1. lead tin selenide (PbSnSe2) (R-3m): r²SCAN a-axis lattice constant 4.312 Å, unit-cell parameter c 42.30 Å
2. hafnium tungsten titanium carbide (HfWTi2C4) (R-3m), point defect P_C (next to 3 Hf and 3 Ti), substitution level 1/16: r²SCAN a-axis lattice constant 3.156 Å, unit-cell parameter c 30.77 Å, average distance from the dopant site to its 6 nearest neighbors 2.383 Å, change in cell volume per atom 2.980 %